tetragonal Sr₃Sc₂O₅Br₂ in No. 139 / r²SCAN+rVV10 / density: 4.71 g/cm³ / energy above competing phases: 1 meV/atom / cohesive energy: 5.93 eV/atom
BiSCl in P3m1 / r²SCAN+D4 / density: 5.38 g/cm³; vs observed: BiSCl (Pnma): density 6.04 g/cm³ (298 K, X-ray)
orthorhombic NaAgO₂ in No. 63 / r2SCAN / density: 4.71 g/cm³ / cohesive energy: 3.15 eV/atom
cubic ScOs in No. 221 / r2SCAN / density: 11.87 g/cm³ / cohesive energy: 6.42 eV/atom / states at Fermi level: 1.13 per eV per atom
triclinic WOF₄ in No. 2 / r²SCAN+D4 / density: 5.27 g/cm³ / energy above competing phases: 41 meV/atom; vs observed: WOF4 (phase not stated): density 5.07 g/cm³
tetragonal ThUC₄ in No. 123 / r2SCAN / density: 9.87 g/cm³ / energy above competing phases: 75 meV/atom / cohesive energy: 7.23 eV/atom / states at Fermi level: 0.66 per eV per atom
tetragonal CeRuCuP₂ in No. 129 / r2SCAN / density: 7.27 g/cm³ / cohesive energy: 5.16 eV/atom / states at Fermi level: 0.27 per eV per atom
monoclinic Cr₄O₅(OH)₃ in No. 8 / r²SCAN+U / density: 4.59 g/cm³ / states at Fermi level: 0.038 per eV per atom
monoclinic Sr₂LaTaO₆ in No. 14 / r²SCAN+rVV10 / density: 6.58 g/cm³ / energy above competing phases: 8 meV/atom / cohesive energy: 6.78 eV/atom
hexagonal Ca₅Pd₃O₁₂ in No. 189 / PBEsol / density: 4.95 g/cm³ / states at Fermi level: 0.63 per eV per atom
cubic GdCu in No. 221 / r2SCAN / density: 8.63 g/cm³ / cohesive energy: 4.12 eV/atom / states at Fermi level: 0.51 per eV per atom
cubic Mn₃GaO₆ in No. 206 / r²SCAN+U / density: 5.29 g/cm³ / energy above competing phases: -6 meV/atom